Compound & Space group & Case & Method & Workfunction [eV] \\
\hline
orthorhombic GaHf$_4$N$_2$ & Cmcm & (130) face & r²SCAN & 3.8 \\
orthorhombic Cr$_3$Mo & Cmcm & (131) face & r²SCAN & 3.9 \\